crystal	system	functional	remark	share of the named motion in the band [%]
(101) surface of α-cristobalite SiO$_{2}$ with 4.9 Q³ silanols/nm²	band of the torsion of OH bonded to Si (mixed with the bend of OH bonded to Si and Ta; torsion of OH bonded to Ta; the lower in wavenumber of 2 such; 2 modes per cell) at the reacting site before the step Ta-O-H* + HfCl4 → Ta-O-HfCl3* + HCl (earlier: TaCl5 binds at O-H and loses Cl as HCl, then H2O replaces the grafted group's Cl with OH, releasing HCl (four times)), in-plane cell area of 1.6 nm²	r²SCAN+rVV10	less sure, as it couples to atoms that were held	42